B3LYP-D4/C-PCM predicts that the first intermediate in the aqueous oxidation of the Si-Si bond of SiH(SiH3)F-SiH3 (a cluster model of silicon) by HO2⁻ (3 further explicit waters, etchant at 1 mol/L, multistep oxidation; at this point: adduct) has a Si–Si distance to the leaving group of 2.354 Å, a new Si–O bond length of 2.086 Å and a new bond–leaving group bond angle of 88 degrees.